DFT results

We ran PBE+D2 on Be3CS (P3m1) (-1.2% biaxial strain in the (0001) plane) and found that its calculated Eg is 1.43 eV.

We ran PBE on monoclinic Hg3ZnCdSeTe4 (Cm) (biaxially strained by +1.6% in the (010) plane) and found that its calculated Eg is 0.00 eV.

When cubic MgNi2Ga (Fm-3m) is calculated with r²SCAN, the C44 is 96.96 GPa and the ν (Hill average) is 0.351.

We ran PET-OMat-S+D3(BJ) (machine-learned potential) on γ-InSe (R3m) (+3% uniaxial strain along [0001]) and found that its lowest optical phonon frequency at Γ (imaginary shown as negative) is 34.64 cm-1.

When WMoS2Se2 (P3m1) (-2% uniaxial strain along [11-20]) is calculated with GFN1-xTB (tight binding), the average volume per atom is 18.0 Å³ per atom.

When trigonal SnPtSe4 (P-3m1) is calculated with PET-OMat-S (machine-learned potential) (remark: doubtful: it includes the strain energy of another functional's geometry), the formation enthalpy is -0.35 eV/atom.

We ran GLLB-SC on HfZr2GeO8 (P-4m2) and found that its average electron effective mass is 0.46 m_0.

When monoclinic AuAlSb4O12 (P2/m) (biaxially strained by +1.6% in the (010) plane) is calculated with PBE (remark: doubtful), the near-Fermi-level density of states (DOS, window half-width ≈ 0.4 eV) is 0.104 states/eV per atom.

When IrCu (P-6m2) is calculated with PBEsol, the average volume per atom is 13.0 Å³ per atom.

Experiment gives unstrained AlN (zincblende, F-43m) a band gap of 5.34 eV. When cubic aluminum nitride (F-43m) (+1.5% [111] uniaxial strain) is calculated with PBEsol+D3(BJ), the calculated Eg is 3.12 eV.

We ran PBEsol on cubic Ta3WC4 (Pm-3m) and found that its lowest optical phonon frequency at Γ (imaginary shown as negative) is 122.7 cm-1.

We ran PBE on hexagonal LaCeBr6 (P-6) (+3% [0001] uniaxial strain) and found that its maximum spin magnetic moment on a single atom is 0.991 μ_B and its uniaxial normal stress (compression negative) is 0.647 GPa.